First-principles data

According to r2SCAN ΔSCF on r2SCAN+rVV10 geometries, an I atom (in I2Si; bonded to Si, and to Ta of the surface; one of 2 alike) of reacted SiI4 (split into I2Si (on Ta) and 2 × I (on Ta)) on structurally distorted (100)-oriented cubic TaN with a bare surface (adsorbed at a surface density of 0.65 × 10¹⁴ per cm²) (remark: its lab check passed, but had no case like this; the thin slab distorts; the surface is metastable, as it has a lower form; the slab is probably too thin, so it may be 0.4 eV off; other products may be lower) has a core-level I 3d5/2 binding energy (from the Fermi level, calibrated to one measured line) of 619.70 eV.
At the PBEsol ΔSCF on r2SCAN+rVV10 geometries level, an I atom (in I3Ti; bonded to Ti, and to Co and Si of the surface) of reacted TiI4 (split into I3Ti (on Co and Si) and I (on Co and Si)) on clean CoSi2(111) with the surface stacking sequence Si/Co/Si (adsorbed at a surface density of 0.91 × 10¹⁴ per cm²) (remark: its lab check passed, but had no case like this; other products may be lower) shows a core-level I 3d5/2 binding energy (from the Fermi level, calibrated to one measured line) of 619.66 eV.
According to r2SCAN ΔSCF on r2SCAN+rVV10 geometries, an I atom (in HI2OTi; bonded to Ti; accepting an H bond from O; one of 2 alike) of the adsorbed product of the step O-TiI3* + H2O → O-TiI2(OH)* + HI (earlier: TiI4 binds at O-H and loses I as HI) on hydroxylated anatase TiO2(001) surface (4.7 terminal OH/nm²) (adsorbed at a surface density of 0.78 × 10¹⁴ per cm²) (remark: its lab check passed, but had no case like this; the real surface's full reconstruction is left out; the product may have lower forms) has a core-level I 3d5/2 binding energy (from the vacuum level of the adsorbate-free surface, calibrated to one measured line) of 624.54 eV.
According to HSE06 ΔSCF on r2SCAN+rVV10 geometries, an I atom (bonded to Al of the surface) of reacted SiH2I2 (split into H2ISi (on Al and N) and I (on Al)) on bare AlN(10-10) (coverage 1.08 per nm²) (remark: its lab check passed, but had no case like this; other products may be lower) has a core-level I 3d5/2 binding energy (from the vacuum level of the adsorbate-free surface, calibrated to one measured line) of 624.50 eV.
At the r2SCAN ΔSCF on r2SCAN+rVV10 geometries level, an I atom (bonded to Ti, and to Al of the surface; I-Ti 3.14 Å, I-surface Al 2.61 Å; one of 2 alike) of intact adsorbed TiI4 on clean (0001)-oriented α-Al2O3 surface (adsorbed at a surface density of 0.73 × 10¹⁴ per cm²) (remark: its lab check passed, but had no case like this; partly dissociated, with a bond stretched by over 18%; at best metastable, as a reacted form is lower) shows a core-level I 3d5/2 binding energy (from the vacuum level of the adsorbate-free surface, calibrated to one measured line) of 624.47 eV.
According to RPBE ΔSCF on r2SCAN+rVV10 geometries, an I atom (bonded to Si, and to 2 Co of the surface; one of 2 alike) of intact adsorbed SiH2I2 on pristine Co(0001) (adsorbed at a surface density of 1.19 × 10¹⁴ per cm²) (remark: its lab check passed, but had no case like this; at best metastable, as a reacted form is lower) has a core-level I 3d5/2 binding energy (from the Fermi level, calibrated to one measured line) of 620.64 eV.